r2SCAN-D4//PBE0-D3(BJ) gives the gas-phase reaction TiF4(OMe2) → TiF4 + Me2O (remark: not checked against measurements) a DH_298 (bond dissociation enthalpy) of 61.4 kJ mol⁻¹.
PBEsol (partly with r2SCAN force constants) + T-matrix and Boltzmann transport predicts that a Gd_Al center in α-Al₂O₃ (N_defect = 1E+20 cm-3, zero defect charge) (remark: the same calculation in r2SCAN missed its lab check) has an average defect scattering rate of 2 THz phonons from mass contrast alone of 3.1 ns⁻¹, an average defect scattering rate of 3 THz phonons from mass contrast alone of 41 ns⁻¹, an average defect scattering rate of 4 THz phonons from mass contrast alone of 440 ns⁻¹, an average defect scattering rate of 6 THz phonons from mass contrast alone of 88 ns⁻¹, an average defect scattering rate of 8 THz phonons from mass contrast alone of 68 ns⁻¹ and an average defect scattering rate of 12 THz phonons from mass contrast alone of 39 ns⁻¹.
ωB97M-V//ωB97X-D3(BJ) predicts that gaseous W(CO)(NH3)⁻ (anion of: ammine(carbonyl)tungsten) (remark: spin-contaminated) has a spin multiplicity of the lowest electronic state of 4.
ωB97M-V//ωB97X-D3(BJ) predicts that formation of the PF₃⁺ fragment ion via e⁻ + Ni(PF₃) → Ni + PF₃⁺ + 2e⁻ in the gas phase (remark: not checked against measurements; unsure, as CCSD(T) disagrees; the double hybrid and the other functionals disagree) has a thermodynamic threshold (T = 0 K) of 12.54 eV.
r2SCAN meta-GGA predicts that interstitial Si in TiSi2 (Fddd) (in an open site, not as a dumbbell, lowest such form found, with a the shortest axis and c the longest) has a relaxation volume V_rel calculated with a supercell of 96 lattice sites of 18.6 Å3 and a net atomic charge of interstitial Si from Bader analysis of -0.79 e.
optB88-vdW//rev-vdW-DF2 predicts that the AlHCl adsorbate on the Al/Co-terminated CoAl(110) facet (remark: the same calculation in rev-vdW-DF2 missed its lab check) has a formation energy relative to Al(s) and HCl(g) of -3.25 eV.
rev-vdW-DF2 predicts that Mo(N(CH3)2)4 adsorbed on Mo(110) precovered with 3.4 C2H5 per nm² (1.75 nm² surface supercell) has a q_Bader(ads) of -0.72 e, a work function shift upon adsorption of -0.25 eV and a highest unscaled harmonic adsorbate frequency ω_max of 3107 1/cm.
transition-state theory on optB88-vdW//r2SCAN+rVV10 gives the reaction O-H* + Ru(C6H6)(chd) → O-Ru(C6H6)(chd·H)* (Ru(C6H6)(chd) = (benzene)(1,3-cyclohexadiene)ruthenium) at a full inhibitor layer of acetic acid (bound by AcOH + OH* → C2H3O2* + H2O; 3.4 per nm²), less one molecule per cell, on amorphous SiO2 with 4.1 OH per nm² (1.45 nm² cell, gas at 10 Pa) (remark: not checked against measurements; a spectator ligand has slipped on or left its metal; an unconfirmed saddle; one patch of a glass that a learned potential made; the slab has a lower form; with estimated vibrations) an Ea(from adsorbed state, 250 °C) in the Arrhenius rate law of 1.34 eV, a log10 k_fwd (k_fwd in s⁻¹, adsorbed reactant) at 250 °C of -0.4, a log10 of the backward rate constant (s⁻¹) at 250 °C of 8.7 and a base-10 logarithm of the per-site forward rate in s⁻¹ at 250 °C, assuming no reverse reaction of -6.3.